{"formula": "rhombohedral potassium hexafluoroiridate(V) (KIrF6)", "sg": "#166", "xc": "PBEsol", "bulk modulus [GPa]": 17}
{"formula": "tetragonal niobium palladium germanide NbPdGe", "sg": "#139", "xc": "MACE-MPA-0 (machine-learned potential)", "bulk modulus [GPa]": 178}
{"formula": "Co2SbAsSe2", "sg": "P21", "xc": "PBEsol", "bulk modulus [GPa]": 133}
{"formula": "rhombohedral rubidium lutetium indium iodide RbLuIn2I6", "sg": "#146", "xc": "HSE06", "bulk modulus [GPa]": 10}
{"formula": "rhombohedral B5Bi2As2Sb", "sg": "#160", "xc": "MACE-MPA-0 (machine-learned potential)", "bulk modulus [GPa]": 110}
{"formula": "trigonal copper hafnium arsenide Cu2HfAs2", "sg": "#164", "xc": "PET-OMat-S (machine-learned potential)", "bulk modulus [GPa]": 114}
{"formula": "HfZr3H8", "sg": "I4/mmm", "xc": "r2SCAN", "bulk modulus [GPa]": 143}
{"formula": "tetragonal intermetallic CaSc2Ir3", "sg": "#123", "xc": "SOGGA", "bulk modulus [GPa]": 142}
{"formula": "tetragonal intermetallic FeCo2In4", "sg": "#139", "xc": "MACE-MPA-0 (machine-learned potential)", "bulk modulus [GPa]": 94}
{"formula": "tetragonal intermetallic CaAuAl6", "sg": "#123", "xc": "MACE-MPA-0 (machine-learned potential)", "bulk modulus [GPa]": 70}
{"formula": "tetragonal silver zinc lead sulfide Ag2ZnPbS4", "sg": "#82", "xc": "SevenNet-0 (machine-learned potential)", "bulk modulus [GPa]": 55}
{"formula": "rhombohedral ordered Sr0.5Ca0.5O", "sg": "#166", "xc": "PBEsol", "bulk modulus [GPa]": 103}
{"formula": "hexagonal yttrium copper lead sulfide Y3CuPbS7", "sg": "#173", "xc": "PET-MAD-S 1.6 (machine-learned potential)", "bulk modulus [GPa]": 62}
{"formula": "tetragonal Cu2InBSe4", "sg": "#82", "xc": "PET-OMAD-S (machine-learned potential)", "bulk modulus [GPa]": 74}
{"formula": "tetragonal intermetallic AgLa2", "sg": "#123", "xc": "PBEsol", "bulk modulus [GPa]": 38}
{"formula": "Y6Cu2AlIn3", "sg": "I4mm", "xc": "PBEsol", "bulk modulus [GPa]": 69}
{"formula": "orthorhombic lead bismuth indium sulfide Pb2BiInS5", "sg": "#36", "xc": "PBEsol", "bulk modulus [GPa]": 44}
{"formula": "orthorhombic indium gallium aluminum arsenide InGaAlAs3", "sg": "#20", "xc": "PET-OMAD-S+D3(BJ) (machine-learned potential)", "bulk modulus [GPa]": 66}
{"formula": "cubic intermetallic Pd3Hf", "sg": "#221", "xc": "PET-OMAD-S (machine-learned potential)", "bulk modulus [GPa]": 176}
{"formula": "tetragonal intermetallic AuCu2In", "sg": "#123", "xc": "PBEsol", "bulk modulus [GPa]": 137}
{"formula": "tetragonal cadmium gadolinium platinum germanide CdGdPtGe2", "sg": "#119", "xc": "PBEsol", "bulk modulus [GPa]": 107}
{"formula": "Co2Al3Si", "sg": "Pn-3m", "xc": "r2SCAN", "bulk modulus [GPa]": 142}
{"formula": "tetragonal intermetallic LaNi5Al2", "sg": "#139", "xc": "HSE06", "bulk modulus [GPa]": 124}
{"formula": "Al3GaSiO8", "sg": "Cm", "xc": "PBEsol", "bulk modulus [GPa]": 187}
{"formula": "TaPt6Sn", "sg": "P4/mmm", "xc": "HSE06", "bulk modulus [GPa]": 243}
{"formula": "hexagonal intermetallic Y3IrZn2Al3", "sg": "#189", "xc": "PBEsol", "bulk modulus [GPa]": 84}
{"formula": "tetragonal HfGeP", "sg": "#129", "xc": "HSE06", "bulk modulus [GPa]": 132}
{"formula": "monoclinic barium strontium zinc oxide BaSr3Zn4O8", "sg": "#6", "xc": "rigid-ion Morse (force field)", "bulk modulus [GPa]": 92}
{"formula": "tetragonal intermetallic FePtNi2", "sg": "#123", "xc": "EAM (force field)", "bulk modulus [GPa]": 192}
{"formula": "orthorhombic ordered MoSi0.5Ge1.5", "sg": "#38", "xc": "HSE06", "bulk modulus [GPa]": 198}
{"formula": "monoclinic ordered AlSb0.75As0.25", "sg": "#4", "xc": "PBEsol", "bulk modulus [GPa]": 56}
{"formula": "rhombohedral barium silver arsenide BaAg4As2", "sg": "#166", "xc": "PET-OMat-S (machine-learned potential)", "bulk modulus [GPa]": 58}